At the r²SCAN level, a film of amorphous Si0.6Al0.4O1.1N0.47 on 4H-SiC (remark: a learned potential made the glass) shows a gate insulator density ρ_ins of 2.56 g/cc and an optical dielectric constant of the insulator of 2.73.
At the r²SCAN level, amorphous La0.6P0.4O1.9 on 4H-SiC (remark: a learned potential made the glass) shows a gate insulator density ρ_ins of 4.70 g/cc and an optical dielectric constant of the insulator of 3.18.
According to r²SCAN, a film of amorphous Ta0.5Tb0.5O1.71N0.19 on 4H-SiC (remark: a learned potential made the glass) has a gate insulator density ρ_ins of 7.84 g/cc and an optical dielectric constant of the insulator of 4.12.
According to r²SCAN, amorphous La0.6Si0.4O1.03N0.44 on 4H-SiC (remark: a learned potential made the glass) has a gate insulator density ρ_ins of 5.01 g/cc and an optical dielectric constant of the insulator of 3.98.
At the r²SCAN level, a film of amorphous Al0.7Sc0.3O1.5 on 4H-SiC (remark: a learned potential made the glass) shows a gate insulator density ρ_ins of 3.10 g/cc and an optical dielectric constant of the insulator of 3.08.
According to r²SCAN, a film of amorphous HfMgO3 on 4H-SiC (remark: a learned potential made the glass) has a gate insulator density ρ_ins of 6.86 g/cc and an optical dielectric constant of the insulator of 3.62.